Within HISS, O_i near the a-HfO<sub>2</sub>/a-Al<sub>2</sub>O<sub>3</sub> interface (distance to interface 1 = 1.8 Å, in a-HfO<sub>2</sub>, local coordination 2 Al + 1 O at q = +2, 4 Al at q = -2) (remark: one site in one model; a metastable level in HSE06; the glass itself may hold the carrier; the defect moves or rebonds away from this site; its depth differs with its charge; the same calculation in HSE06 missed its lab check) is found to have a (+1/0) charge transition level above the a-HfO<sub>2</sub> VBM of 0.84 eV.